First-principles data

[ωB97M-V without VV10//ωB97X-D3(BJ)] gaseous RuMe(CO), name: carbonyl(methyl)ruthenium: molecular dipole moment = 3.52 D